At the HSE06+D3 level, C2H2Cl4 in P2_1/c (remark: doubtful) shows a mean electron mass of 1.49 m_e.
At the MS0 level, V2CaO6 in C2/m (-1.5% uniaxial strain along [010], other dimensions held) (remark: doubtful) shows a mean electron mass of 6.94 m_e.
According to DFT-PBEsol, Pb2ZrSnO6 in P4mm has a mean electron mass of 0.37 m_e.
According to TASK, S in Cmcm (at 4.5 GPa) has a mean electron mass of 0.53 m_e.
According to r2SCAN+SOC, Zr3Pt2NiGe3 in P3m1 (+1% biaxial strain in the (11-20) plane, other dimensions held) (remark: doubtful) has a mean electron mass of 1.19 m_e.
According to HISS, C34H44 in P-1 (at 1.5 GPa) (remark: doubtful) has a mean electron mass of 2.94 m_e.
At the DFT-PBEsol level, Pb3MgSe2Te2 in R3m (-3% biaxial strain in the (10-10) plane) shows a mean electron mass of 0.19 m_e.
At the DFT-PBEsol level, CsK2TlCl4 in P2/m (+0.5% biaxial strain in the (010) plane) shows a mean electron mass of 0.67 m_e.
According to vdW-DF-C09, 15R-ZnS in R3m (+1.5% uniaxial strain along [0001]) has a mean electron mass of 0.16 m_e. In experiments on unstrained ZnS (hexagonal (C6v)), the electron mass is 0.28 m_e (single crystal).
According to rev-vdW-DF2, tetragonal CHN has a mean electron mass of 1.07 m_e.
At the DFT-r2SCAN level, SrLa2SnO6 in R3 (+1% biaxial strain in the (0001) plane) shows a mean electron mass of 0.56 m_e.
At the HISS level, UNaO3 in Pm-3m shows a mean electron mass of 1.27 m_e.